[r2SCAN+SOC] Ga7P4Sb3 (#146): bulk modulus B = 70 GPa
[PBE] FeNiB2 (#11), (010) face, 9.0-Å-thick slab: workfunction = 5.3 eV